Crystal & Symmetry & System & Method & Average volume per atom [Å³/atom] \\
\hline
C7H6N4Se & P-1 & - & r2SCAN+D3(BJ) & 10.9 \\
ordered In$_{0.4}$Ga$_{0.6}$N & R3m & -0.5% uniaxial strain along [11-20] & PBEsol & 13.0 \\